Compound; Symmetry; System; Functional; Result
IrCoNi4Al6 intermetallic; I4mm; neutral antisite cobalt on the nickel sublattice (Co_Ni) (site 1 of 4), 24-atom supercell; TM; "electronic density of states near the Fermi level (within about 0.4 eV) 0.468 states/eV per atom; spin polarization P close to the Fermi level -0.24 %; cell spin magnetic moment 1.663 μ_B; largest atomic spin magnetic moment 0.580 μ_B"
barium gold gallium antimonide Ba2Au4Ga3Sb; C222; -; vdW-DF-cx; electronic density of states near the Fermi level (within about 0.4 eV) 0.482 states/eV per atom
barium cobalt tantalum oxide Ba2CoTaO6; Fm-3m; tantalum-site tungsten (W_Ta), 1/4 substitution; DFT (r2SCAN); "electronic density of states near the Fermi level (within about 0.4 eV) 0.288 states/eV per atom; spin polarization P close to the Fermi level -90.03 %; cell spin magnetic moment 15 μ_B; largest atomic spin magnetic moment 3.042 μ_B"
MnRh2Ga intermetallic; P4/mmm; -; DFT (PBEsol); "electronic density of states near the Fermi level (within about 0.4 eV) 0.485 states/eV per atom; spin polarization P close to the Fermi level 56.84 %; largest atomic spin magnetic moment 3.477 μ_B"